Calculated properties

Within r2SCAN, the N(O)–Zr(La) complex in hexagonal lanthanum sesquioxide in P-3m1, No. 164 (charge state -2, at the O site with 6 La neighbors at 2.73 Å) (remark: such values missed their lab check, which had only other elements) is found to have an initial-state La 3d core-level binding-energy shift relative to the perfect crystal, averaged over 2 atoms 2.9 Å from the defect center of -0.29 eV, an initial-state La 3d core-level binding-energy shift relative to the perfect crystal, averaged over 2 atoms 3.1 Å from the defect center of -0.28 eV, a La 3d XPS binding energy shift from the pristine host (initial-state approximation, one atom 4.1 Å away from the defect center) of -0.33 eV, an initial-state La 3d core-level binding-energy shift relative to the perfect crystal, averaged over 2 atoms 4.2 Å from the defect center of -0.35 eV, a La 3d XPS binding energy shift from the pristine host (initial-state approximation, one atom 4.3 Å away from the defect center) of -0.12 eV and a La 3d XPS binding energy shift from the pristine host (initial-state approximation, one atom 4.9 Å away from the defect center) of -0.39 eV.